Computed values

crystal; space group; system; functional; remark; result
In2BiSbTe6; Pm, no. 6; -; r2SCAN+D3(BJ); -; mean spacing of the layers 10.22 Å
Fe7V6; R-3m, no. 166; -; SevenNet-0 (machine-learned potential); -; "elastic constant C44 43.07 GPa; Poisson's ratio (Hill average) 0.374; longitudinal speed of sound in a polycrystal 5.896 km/s; transverse speed of sound in a polycrystal 2.646 km/s; elastic Debye temperature 390.0 K"
BiCu2Ag2Sr4As3; Imm2, no. 44; -; r²SCAN; -; "density of states within about 0.4 eV of the Fermi level 0.098 states/eV per atom; energy of mixing from Sr2AgCuAs2 and Sr2AgCuBi2 in the P-6m2 structure 36.71 meV/atom"
BaGdS2; C2/m; -; GGA-PBEsol; -; "lattice constant a 7.082 Å; lattice constant b 4.091 Å; lattice constant c 7.416 Å; density 5.850 g/cm³; mean distance to the nearest neighbour 2.875 Å; mean distance from S to its 3 nearest neighbours 2.800 Å"
RhMoZr6(100); I4/mmm, no. 139; 4.6 Å thick film; GGA-PBEsol; -; work function 3.93 eV
Ga6ZnCa2(110); C2/m, no. 12; 20.1 Å thick film; HISS; -; calculated band gap 0.00 eV
ZrPS(100); P4/nmm, no. 129; 8.9 Å thick film; r²SCAN; -; "mean distance to the nearest neighbour 2.619 Å; distance between the film's outermost nuclei 7.398 Å; shortest distance between two atoms 2.578 Å"
Y4PoTe3; Pm-3m, no. 221; -; HSE; doubtful: the cell and its end members may not have kept one structure; energy of mixing from YPo and YTe in the Fm-3m structure 7.915 meV/atom
WTaS2Se2; -; Br_Se (next to 1 Ta and 2 W) in a sheet, 1 of 12 replaced; r2SCAN+SOC; doubtful: it includes the strain energy of another functional's geometry; substitution energy -0.06 eV
Pt2Ni2Cu5Al; C2; (100) surface, 8.4 Å film; HISS; -; calculated band gap 0.00 eV
Mg2LaPd; Cmcm; (100) surface, 10.7 Å film; optB88-vdW; -; work function 3.31 eV
TiCdTeO6; P312, no. 149; -; r²SCAN; -; "lattice constant a 5.161 Å; lattice constant c 4.807 Å"
In2Ag2Ba(100); P4/nmm, no. 129; 9.5 Å thick film; GGA-PBEsol; -; density of states within about 0.2 eV of the Fermi level 0.747 states/eV per atom
Zr2HfC3; I4/mmm, no. 139; O_C (next to 4 Hf and 2 Zr), 1 of 15 replaced; GGA-PBEsol; -; substitution energy -4.27 eV
ZnCdMg2S4(010); Cm, no. 8; 6.0 Å thick film; HSE; -; calculated smallest direct gap 3.799 eV
Y2GeAs; -; (010) film, about 11 Å thick (on the ordered crystal's own axes); GGA-PBEsol; -; "lattice constant a 3.969 Å; lattice constant b 4.176 Å; mean distance to the nearest neighbour 2.816 Å; height between the outermost atoms 8.526 Å"
iron disilicide; Cmce, no. 64; Cl_Fe (site 2 of 2), 1 of 16 replaced; GGA-PBEsol; -; "net spin moment of the cell 0.932 μB; largest spin moment on one atom 0.197 μB"
PtSnHfSe6; -; Sb_Sn in a sheet, 1 of 4 replaced; GGA-PBEsol; -; work function 5.30 eV
CoRuVSi3; R3m, no. 160; neutral Vac_Co, pure-element reservoirs, 24-atom supercell; GGA-PBEsol; -; formation energy 2.95 eV
PdPtZrMg; F-43m, no. 216; Zn_Mg, 1 of 8 replaced; HSE; -; density of states within about 0.4 eV of the Fermi level 0.488 states/eV per atom
SnGa5Ba5; P-6m2, no. 187; Pb_Sn, 1 of 4 replaced; GGA-PBEsol; doubtful; density of states within about 0.4 eV of the Fermi level 0.417 states/eV per atom
CoAl6Si2; P31m; neutral Al vacancy (12-fold site), 27-atom cell; optB86b-vdW; -; density of states within about 0.4 eV of the Fermi level 0.333 states/eV per atom
Al2Ga5InN8; Cm, no. 8; P_N (site 1 of 8), 1 of 16 replaced; r²SCAN; -; "lattice constant a 21.82 Å; lattice constant b 3.245 Å; lattice constant c 5.657 Å; mean distance from the doped site to its 4 nearest neighbours 2.229 Å; change in volume per atom 4.121 %"
InBi3O6; R-3, no. 148; As_O (4-fold site), 1 of 24 replaced; LDA; -; "net spin moment of the cell 1 μB; largest spin moment on one atom 0.533 μB"
Al3GaCo4; Pmmm, no. 47; neutral V_Co (next to 4 Al and 4 Ga), pure-element reservoirs, 32-atom supercell; LDA; doubtful: it includes the strain energy of another functional's geometry; formation energy 0.76 eV
AlIn3GaN5; Imm2, no. 44; -; r2SCAN+D3(BJ)+SOC; -; calculated band gap 0.69 eV
Al8Ti; I4/mmm, no. 139; -; GAM; -; density of states within about 0.2 eV of the Fermi level 0.573 states/eV per atom
Ga2Cu3Y; P63/mmc, no. 194; -; HSE; doubtful: it includes the strain energy of another functional's geometry; formation energy -0.37 eV per atom
Ni8P(100); I4/mmm, no. 139; 10.9 Å thick film; HSE; doubtful: the cells may be in different spin or electronic states, so their differences needn't come from the stated change; net magnetic moment 0.71 μB per atom
Nb2TiC2(110); C2/c, no. 15; 8.9 Å thick film; r²SCAN; -; work function 3.54 eV
platinum ditelluride; P63mc, no. 186; freestanding sheet, 2-layer-thick film; SG4; -; density of states within about 0.2 eV of the Fermi level 0.337 states/eV per atom
Si5C3; P3m1, no. 156; neutral V_C (site 2 of 3), silicon-rich, 32 atoms/cell; LDA; doubtful: it includes the strain energy of another functional's geometry; formation energy -1.09 eV